Calculated properties

formula  space group  functional  result
La₂MnNiSi₄  Amm2  DFT (r2SCAN)  modulus of the nickel nuclear quadrupole coupling e²Qq/h 0.737 MHz; highest NQR transition frequency for Ni 0.417 MHz
NaSr₂ReO₆  P2₁/c  hybrid DFT (HSE06)  calculated smallest direct gap 3.71 eV; calculated Eg^SOC 3.54 eV; calculated SOC-corrected minimum direct gap 3.62 eV